Computed values

## palladium ditelluride(111) surface (Pa-3), 11.4 Å thin film
HSE06 results
E_vac − EF: 5.16 eV

## zirconium, film, in (11-20) orientation,, roughly 8 angstroms thick
r²SCAN results
E_vac − EF: 3.07 eV